NiOsSb4 (space group P21/c, No. 14)
functional: r²SCAN
density: 9.37 g/cm^3
energy relative to competing phases: 56 meV/atom
atomisation energy per atom: 3.91 eV atom⁻¹
DOS at EF: 0.10 per eV per atom

Sc2PdGe (space group Fm-3m), (211) surface
functional: r²SCAN
work function Φ: 3.54 eV

PbY2Te4 (space group P2/m)
functional: r2SCAN+rVV10
lowest antisite pair formation energy: 0.16 eV

BiTaO4 (space group Pnna), Mo on Ta's site
functional: r2SCAN, against HSE06's band edges
donor level below the CBM: 1.47 eV
acceptor ionization energy ΔEA from the valence band edge: 3.38 eV
deepest defect level measured from the nearest band edge: 1.47 eV

Pb3Si2O7 (space group R-3c, No. 167)
functional: r²SCAN
theoretical band gap: 3.11 eV

AgZnGaTe3 (space group C2221, No. 20), (101) surface plane
functional: r2SCAN+rVV10
VBM depth below vacuum: 5.40 eV

Ga2SeS5 (space group P1, No. 1)
functional: r2SCAN+rVV10, without spin-orbit coupling, at 300 K
electron density-of-states effective mass: 1.01 m₀
DOS effective mass md* for holes: 2.38 m₀

Ti3Al7 (space group C2/m, No. 12), (510) surface plane
functional: r²SCAN
remark: on (510), next to Ti, at a higher saddle than the lowest, with the bond at 1.07 Å
r2SCAN TS energy for H2 dissociation relative to the gas-phase molecule and clean surface: -0.38 eV

zinc-blende beryllium selenide (space group F-43m, No. 216)
functional: HSE06
formation energy per atom: -0.94 eV atom⁻¹

monoclinic Sr2CdWO6
functional: r2SCAN+rVV10
incompressibility: 142 GPa

Tl3VSe2S2 (space group Fmm2), (111) surface
functional: r2SCAN+rVV10
remark: may be polar
E_surf: 0.37 J/m²

ErCo2Si2 (space group I4/mmm, No. 139), (104) surface plane, no spin
functional: r²SCAN
E_surf: 2.06 J/m²

Cs2PbTe3 (space group Pnma, No. 62)
functional: r2SCAN+rVV10
V/N: 42.9 Å³ per atom

BaCo2(PO4)2 (space group P-3, No. 147)
functional: r2SCAN+U
incompressibility: 78 GPa

Ti3Ga2O (space group P4132, No. 213)
functional: r²SCAN
formation energy per atom: -1.33 eV atom⁻¹

NbV3O8 (space group Amm2, No. 38)
functional: r2SCAN+U
largest local moment: 1.43 μ_B
spontaneous magnetization: 0.37 T
lowest energy among non-FM spin configurations, referenced to FM: 7 meV per magnetic atom